DFT results

DFT (PBEsol) gives fluorite-type PtSn2 [Fm-3m] (-0.75% biaxial strain in the (111) plane) a DOS within ~0.2 eV of E_F of 0.347 states/eV per atom, a mean magnitude of the group velocity on the Fermi surface of 8.686 10⁵ m/s, a strain energy E_s of 1.013 meV/atom and a ⟨σ_∥⟩ (tension positive) of -0.880 GPa.
r2SCAN meta-GGA predicts that VPt7 [Fm-3m] has a DOS within ~0.2 eV of E_F of 1.278 states/eV per atom, a spin polarisation near the Fermi level of 28.88 %, a G_VRH of 76.70 GPa, an E_Hill of 209.3 GPa, an elastic constant C11 of 334.9 GPa and an elastic constant C12 of 217.7 GPa.
HSE06 hybrid DFT predicts that Pd6SbTe2 [I4mm, No. 107] (at a pressure of 5 GPa) has a DOS within ~0.2 eV of E_F of 0.338 states/eV per atom.
DFT-LDA gives TaPt6Ga [P4/mmm] a DOS within ~0.2 eV of E_F of 0.212 states/eV per atom.
DFT (PBEsol) predicts that DyKO2 [R-3m, No. 166] (remark: doubtful: the average over energy may be far from the value at the Fermi level itself, and can even change the other way) has a DOS within ~0.2 eV of E_F of 1.244 states/eV per atom.
BEEF-vdW predicts that Pd5YTe [P4/mmm, No. 123] has a DOS within ~0.2 eV of E_F of 0.431 states/eV per atom.
DFT-LDA predicts that Rh3Cr2 [I4/mmm, No. 139] ([110]–[001] shear strain: +6.75%) has a DOS within ~0.2 eV of E_F of 1.028 states/eV per atom.
DFT (PBEsol) gives Fe4WV5 [P4/mmm, No. 123] (remark: doubtful) a DOS within ~0.2 eV of E_F of 1.141 states/eV per atom and a spin polarisation near the Fermi level of 44.07 %.
rev-vdW-DF2 predicts that TiZrSe2Te2 [P3m1, No. 156] (at a pressure of 3 GPa) has a DOS within ~0.2 eV of E_F of 0.386 states/eV per atom.
DFT (PBEsol) predicts that Pb3Ge2Sn [I-4m2, No. 119] (under biaxial strain of -1.5% in the (001) plane) has a DOS within ~0.2 eV of E_F of 0.266 states/eV per atom, a strain energy E_s of 1.803 meV/atom and a ⟨σ_∥⟩ (tension positive) of -0.581 GPa.
r2SCAN meta-GGA predicts that Hf3ZrCN2 [R3m] (+1.5% uniaxial strain along [11-20]) has a DOS within ~0.2 eV of E_F of 0.397 states/eV per atom.
WC predicts that In3Ba [Pm-3m, No. 221] has a DOS within ~0.2 eV of E_F of 0.616 states/eV per atom, a G_VRH of 20.76 GPa, an E_Hill of 51.59 GPa, an elastic constant C11 of 55.94 GPa, an elastic constant C12 of 22.16 GPa and an elastic constant C44 of 23.83 GPa.
OFR2 gives In3GaN2Sb2 [Pm, No. 6] (remark: doubtful: the average over energy may be far from the value at the Fermi level itself, and can even change the other way) a DOS within ~0.2 eV of E_F of 0.293 states/eV per atom.
WC predicts that CuPdAsO [P4/nmm, No. 129] has a DOS within ~0.2 eV of E_F of 0.535 states/eV per atom.
optB86b-vdW predicts that V3GeN [Cmcm, No. 63] (under biaxial strain of +3.6% in the (001) plane) has a DOS within ~0.2 eV of E_F of 0.808 states/eV per atom.
r2SCAN meta-GGA predicts that Ga2Hf6C [P4/mmm, No. 123] has a DOS within ~0.2 eV of E_F of 0.723 states/eV per atom.
r2SCAN meta-GGA gives Ni2Ge [P4/nmm] (+1% biaxial strain in the (001) plane) a DOS within ~0.2 eV of E_F of 0.266 states/eV per atom, a strain energy E_s of 1.847 meV/atom and a ⟨σ_∥⟩ (tension positive) of 2.562 GPa.
DFT-LDA predicts that Al3Ag7 [C2/m, No. 12] (remark: doubtful) has a DOS within ~0.2 eV of E_F of 0.240 states/eV per atom.
r2SCAN meta-GGA gives In2PdAu2Ag [P3m1, No. 156] a DOS within ~0.2 eV of E_F of 0.254 states/eV per atom.
DFT (PBEsol) predicts that Ta5Cr2 [R-3m] has a DOS within ~0.2 eV of E_F of 1.078 states/eV per atom.
DFT (PBEsol) predicts that Ir2Te [P63/mmc, No. 194] (with the lattice vectors of Pt2Te) has a DOS within ~0.2 eV of E_F of 1.260 states/eV per atom.
Experiment gives unstrained FeGe2 (I4/mcm) an ordered moment of 1 μB (for Fe, 4.2 K, approximate). WC gives CuAl2-type FeGe2 (ε_[001] = -0.75%, uniaxial) a DOS within ~0.2 eV of E_F of 0.473 states/eV per atom, a spin polarisation near the Fermi level of -14.05 % and a maximum atom-resolved spin moment of 1.284 μB.
LAK gives AlCuPt [Imma, No. 74] (at a pressure of 10 GPa) a DOS within ~0.2 eV of E_F of 0.346 states/eV per atom.
SCAN gives ZrTi2PbO6 [Fm-3m, No. 225] (at a pressure of 8 GPa) (remark: doubtful: the run may have ended in a false, metastable or unconverged electronic or spin state) a DOS within ~0.2 eV of E_F of 0.601 states/eV per atom and a maximum atom-resolved spin moment of 0.000 μB.